{"compound": "AuPd2Te3", "space_group": "P-3m1, trigonal", "method": "DFT-r2SCAN", "total DOS at the Fermi energy calculated with SOC [per eV per atom]": 0.36}
{"compound": "Na2LiMnF6", "space_group": "P21/c", "method": "r2SCAN+U", "Li quadrupolar coupling magnitude [MHz]": 0.182, "highest nuclear quadrupole resonance frequency of lithium [MHz]": 0.093, "zz component of the Mn electric-field-gradient tensor in its principal axis system [×10²¹ V/m²]": -9.15, "asymmetry parameter η of the Mn EFG tensor": 0.13, "Mn quadrupolar coupling magnitude [MHz]": 73.0, "highest nuclear quadrupole resonance frequency of manganese [MHz]": 21.8}
{"compound": "SnHgCu2Se2S2", "space_group": "Fmm2, orthorhombic", "method": "DFT-r2SCAN", "K0 [GPa]": 65}
{"compound": "GaHgCl3", "space_group": "P21, monoclinic", "method": "DFT-HSE06", "calculated direct band gap [eV]": 3.73, "calculated band gap including spin-orbit coupling [eV]": 3.70, "calculated spin-orbit-corrected direct band-gap energy [eV]": 3.72}